[r2SCAN with half a core hole] a-InGaO (In:Ga = 1:1), O atom (neighbours Ga at 1.88 Å (which has 4 O), Ga at 2.00 Å (6 O), In at 2.27 Å (6 O), In at 2.43 Å (6 O)), non-defective cell, melt-quench realization 6, spectrum broadened by 1 eV, photon energies calibrated using the experimental ZnO peak (remark: such values missed their lab check; a learned potential made the glass): O K-edge absorption threshold (taken at a cross-section of 0.25 Mb) = 531.98 eV, center of gravity of the O K-edge absorption from 528 to 548 eV = 538.98 eV, oxygen K-edge absorption peak energy (1st of 3 peaks) = 533.7 eV, E_peak (O K-edge XAS, 2nd of 3 peaks) = 535.7 eV, O K-edge absorption peak energy (3rd of 3 peaks) = 537.9 eV
[r2SCAN with a full core hole] a-InZnO (In:Zn = 1:1), O atom (neighbours Zn at 1.93 Å (which has 4 O), In at 2.07 Å (6 O), In at 2.08 Å (6 O), In at 2.29 Å (6 O)), non-defective cell, melt-quench realization 7, spectrum broadened by 1 eV, photon energies calibrated using the experimental ZnO peak (remark: such values missed their lab check; a learned potential made the glass): O K-edge absorption threshold (taken at a cross-section of 0.25 Mb) = 532.03 eV, center of gravity of the O K-edge absorption from 528 to 548 eV = 538.71 eV, oxygen K-edge absorption peak energy (1st of 4 peaks) = 533.3 eV, E_peak (O K-edge XAS, 2nd of 4 peaks) = 537.3 eV, O K-edge absorption peak energy (3rd of 4 peaks) = 539.9 eV, oxygen K-edge absorption peak energy (4th of 4 peaks) = 542.2 eV
[LAK with a full core hole on r2SCAN geometries] a-InGaZnO4 cooled at a rate of 270 × 10¹² K/s, O atom (neighbours In at 2.03 Å (which has 5 O), In at 2.15 Å (5 O), In at 2.28 Å (6 O)), non-defective cell, melt-quench realization 8, spectrum broadened by 1 eV, photon energies calibrated using the experimental ZnO peak (remark: such values missed their lab check; a learned potential made the glass): O K-edge absorption threshold (taken at a cross-section of 0.25 Mb) = 530.92 eV, center of gravity of the O K-edge absorption from 528 to 548 eV = 538.25 eV, oxygen K-edge absorption peak energy (1st of 4 peaks) = 532.9 eV, E_peak (O K-edge XAS, 2nd of 4 peaks) = 537.7 eV, O K-edge absorption peak energy (3rd of 4 peaks) = 542.0 eV, oxygen K-edge absorption peak energy (4th of 4 peaks) = 545.7 eV
[r2SCAN with half a core hole] amorphous In-Zn oxide (In:Zn = 1:2), O atom (neighbours Zn at 2.07 Å (which has 3 O), Zn at 2.07 Å (4 O), Zn at 2.11 Å (5 O), Zn at 2.13 Å (5 O), Zn at 2.32 Å (5 O); 2.67 Å from the defect) at an O vacancy (charge 0; the missing O was bonded to 4 Zn; nearest metals Zn at 1.4 Å, Zn at 1.6 Å, Zn at 1.7 Å, Zn at 2.3 Å and Zn at 3.1 Å), 1 eV broadening, energy scale calibrated to ZnO's measured peak (remark: such values missed their lab check; a learned potential made the glass): O K-edge absorption threshold (taken at a cross-section of 0.25 Mb) = 531.17 eV, center of gravity of the O K-edge absorption from 528 to 548 eV = 538.30 eV, oxygen K-edge absorption peak energy (1st of 4 peaks) = 533.9 eV, E_peak (O K-edge XAS, 2nd of 4 peaks) = 536.8 eV, O K-edge absorption peak energy (3rd of 4 peaks) = 541.6 eV, oxygen K-edge absorption peak energy (4th of 4 peaks) = 546.0 eV
[r2SCAN with a full core hole] a-In–Ga–Zn–O with cation ratio In:Ga:Zn = 2:3:1, O atom (neighbours Ga at 1.82 Å (which has 4 O), Ga at 1.85 Å (5 O), In at 2.22 Å (6 O)), non-defective cell, melt-quench realization 3, spectrum broadened by 1 eV, photon energies calibrated using the experimental ZnO peak (remark: such values missed their lab check; a learned potential made the glass): O K-edge absorption threshold (taken at a cross-section of 0.25 Mb) = 532.55 eV, center of gravity of the O K-edge absorption from 528 to 548 eV = 538.68 eV, oxygen K-edge absorption peak energy (1st of 2 peaks) = 535.1 eV, E_peak (O K-edge XAS, 2nd of 2 peaks) = 537.1 eV
[LAK with a full core hole on r2SCAN geometries] a-GaZnO (Ga:Zn = 5:1), O atom (neighbours Ga at 1.89 Å (which has 5 O), Ga at 1.92 Å (5 O), Ga at 2.04 Å (5 O)), non-defective cell, melt-quench realization 7, spectrum broadened by 1 eV, photon energies calibrated using the experimental ZnO peak (remark: such values missed their lab check; a learned potential made the glass): O K-edge absorption threshold (taken at a cross-section of 0.25 Mb) = 532.06 eV, center of gravity of the O K-edge absorption from 528 to 548 eV = 538.83 eV, oxygen K-edge absorption peak energy (1st of 3 peaks) = 534.0 eV, E_peak (O K-edge XAS, 2nd of 3 peaks) = 538.2 eV, O K-edge absorption peak energy (3rd of 3 peaks) = 541.6 eV
[LAK with a full core hole on r2SCAN geometries] a-In–Ga–Zn–O with cation ratio In:Ga:Zn = 1:1:2, O atom (neighbours Ga at 1.86 Å (which has 4 O), Zn at 2.06 Å (4 O), In at 2.12 Å (6 O), In at 2.23 Å (6 O)), non-defective cell, melt-quench realization 5, spectrum broadened by 1 eV, photon energies calibrated using the experimental ZnO peak (remark: such values missed their lab check; a learned potential made the glass): O K-edge absorption threshold (taken at a cross-section of 0.25 Mb) = 532.61 eV, center of gravity of the O K-edge absorption from 528 to 548 eV = 538.50 eV, oxygen K-edge absorption peak energy (1st of 2 peaks) = 534.8 eV, E_peak (O K-edge XAS, 2nd of 2 peaks) = 538.6 eV
[LAK with a full core hole on r2SCAN geometries] a-InZnO (In:Zn = 1:3), O atom (neighbours Zn at 1.95 Å (which has 4 O), In at 2.09 Å (5 O), In at 2.16 Å (6 O), In at 2.32 Å (6 O)), non-defective cell, melt-quench realization 7, spectrum broadened by 1 eV, photon energies calibrated using the experimental ZnO peak (remark: such values missed their lab check; a learned potential made the glass): O K-edge absorption threshold (taken at a cross-section of 0.25 Mb) = 531.54 eV, center of gravity of the O K-edge absorption from 528 to 548 eV = 538.52 eV, oxygen K-edge absorption peak energy (1st of 3 peaks) = 534.1 eV, E_peak (O K-edge XAS, 2nd of 3 peaks) = 537.0 eV, O K-edge absorption peak energy (3rd of 3 peaks) = 540.0 eV